1. ZrSi2 [Cmcm], neutral Si vacancy (next to 4 Si and 4 Zr), 30-atom cell: DFT (PBE) density of states within about 0.4 eV of the Fermi level 0.260 states/eV per atom
2. hexagonal Na-Bi compound NaBi3 [P63/mmc], neutral vacancy on the Bi sublattice (V_Bi), periodic cell with 24 atoms: DFT (PBEsol) density of states within about 0.4 eV of the Fermi level 0.456 states/eV per atom
3. monoclinic Pt8GeSi7 [Pm]: DFT (PBE) density of states within about 0.4 eV of the Fermi level 0.259 states/eV per atom
4. orthorhombic titanium tantalum silicide (TiTaSi4) [F222]: DFT (PBEsol) density of states within about 0.4 eV of the Fermi level 0.278 states/eV per atom
5. trigonal Ge3C [P3m1], neutral vacancy on the C sublattice (V_C), periodic cell with 36 atoms: TPSS density of states within about 0.4 eV of the Fermi level 0.206 states/eV per atom
6. orthorhombic Lu-Co-Al compound Lu2CoAl8 [Cmmm]: DFT (PBE) density of states within about 0.4 eV of the Fermi level 0.305 states/eV per atom
7. tetragonal palladium sulfide (Pd4S) [P-421c], P on the S site (P_S), substituted fraction x = 1/8: DFT (PBE) density of states within about 0.4 eV of the Fermi level 0.614 states/eV per atom
8. AlB2-type TaB2 [P6/mmm], +0.75% biaxial strain in the (0001) plane: TPSS density of states within about 0.4 eV of the Fermi level 0.327 states/eV per atom
9. 2H-TaSe2 [P63/mmc]: DFT (PBE) (remark: doubtful) density of states within about 0.4 eV of the Fermi level 0.646 states/eV per atom
10. TiMnPd2Sb2 [R3m]: DFT-LDA density of states within about 0.4 eV of the Fermi level 0.375 states/eV per atom, spin polarisation near the Fermi level 27.24 %, largest spin moment on one atom 3.909 μB
11. Nb2W2S7Se [P3m1]: DFT-LDA (remark: doubtful: the average over energy may be far from the value at the Fermi level itself, and can even change the other way) density of states within about 0.4 eV of the Fermi level 0.365 states/eV per atom
12. rhombohedral zirconium tantalum carbide (ZrTaC2) [R-3m]: DFT (PBEsol) density of states within about 0.4 eV of the Fermi level 0.278 states/eV per atom
13. rhombohedral WTiCAl [R3m], neutral vacancy on the C sublattice (V_C), periodic cell with 28 atoms: DFT (PBE) density of states within about 0.4 eV of the Fermi level 0.627 states/eV per atom
14. cubic Rh [Fm-3m]: optB88-vdW density of states within about 0.4 eV of the Fermi level 1.438 states/eV per atom
15. tetragonal Y-Co-Ga compound YCoGa5 [P4/mmm], neutral Ga-on-Y antisite (Ga_Y), periodic cell with 28 atoms: DFT (PBE) density of states within about 0.4 eV of the Fermi level 0.396 states/eV per atom
16. Ta3Nb2C5 [C2/m], neutral N interstitial, 30-atom cell: DFT (PBEsol) density of states within about 0.4 eV of the Fermi level 0.311 states/eV per atom
17. hexagonal titanium molybdenum sulfide (TiMoS4) [P-6m2], Se on the S site (Se_S) (next to 3 Ti), substituted fraction x = 1/16: PBE+D3(BJ) (remark: doubtful) density of states within about 0.4 eV of the Fermi level 0.218 states/eV per atom
18. triclinic Si2CGe [P1]: SCAN density of states within about 0.4 eV of the Fermi level 0.148 states/eV per atom
19. Sn3CGe2 [P3m1]: vdW-DF-C09 density of states within about 0.4 eV of the Fermi level 0.148 states/eV per atom
20. tetragonal Al-Nb-Co compound AlNbCo6 [P4/mmm], neutral vacancy on the Al sublattice (V_Al), periodic cell with 32 atoms: r2SCAN meta-GGA density of states within about 0.4 eV of the Fermi level 0.746 states/eV per atom, spin polarisation near the Fermi level -76.68 %, net spin moment of the cell 25.15 μB, largest spin moment on one atom 1.829 μB
21. cubic Al-Ga compound Al7Ga [Fm-3m]: DFT (PBE) density of states within about 0.4 eV of the Fermi level 0.405 states/eV per atom, energy of mixing from Al and Ga in the Fm-3m structure 15.93 meV/atom
22. orthorhombic Si7C [Amm2], Sb on the Si site (Sb_Si) (site 5 of 5), substituted fraction x = 1/28: DFT-LDA (remark: doubtful) density of states within about 0.4 eV of the Fermi level 0.140 states/eV per atom
23. rock-salt TiN [Fm-3m], Hf substituting for Ti, 1 in 16: WC density of states within about 0.4 eV of the Fermi level 0.401 states/eV per atom
24. Mg3Sn [Pm-3m], neutral Sn-on-Mg antisite, 32-atom cell: DFT-LDA (remark: doubtful) density of states within about 0.4 eV of the Fermi level 0.402 states/eV per atom
25. hexagonal molybdenum nitride (MoN) [P63/mmc], neutral vacancy on the N sublattice (V_N), biaxially strained by -0.8% in the (0001) plane, cell of 32 atoms: DFT-LDA density of states within about 0.4 eV of the Fermi level 0.412 states/eV per atom
26. tetragonal sodium iron arsenide (NaFeAs) [P4/nmm]: DFT (PBE) (remark: doubtful) density of states within about 0.4 eV of the Fermi level 0.611 states/eV per atom
27. A15 Mo3Ga: r2SCAN meta-GGA density of states within about 0.4 eV of the Fermi level 0.410 states/eV per atom
28. tetragonal Zr2CN [P4/mmm], neutral vacancy on the C sublattice (V_C), periodic cell with 32 atoms: DFT (PBEsol) density of states within about 0.4 eV of the Fermi level 0.261 states/eV per atom
29. monoclinic CSi3 [C2/m]: GFN1-xTB (tight binding) density of states within about 0.4 eV of the Fermi level 0.327 states/eV per atom
30. tetragonal strontium manganese cobalt arsenide (SrMnCoAs2) [I-4m2], Ni on the Mn site (Ni_Mn), substituted fraction x = 1/5: vdW-DF (remark: doubtful) density of states within about 0.4 eV of the Fermi level 0.668 states/eV per atom, spin polarisation near the Fermi level -9.32 %, net spin moment of the cell 2.918 μB, largest spin moment on one atom 1.622 μB
31. MgHfOs2C4 [P4mm], neutral Hf-on-Mg antisite, 32-atom cell: r2SCAN meta-GGA density of states within about 0.4 eV of the Fermi level 0.375 states/eV per atom
32. cubic Ti2C: DFT (PBE) density of states within about 0.4 eV of the Fermi level 0.542 states/eV per atom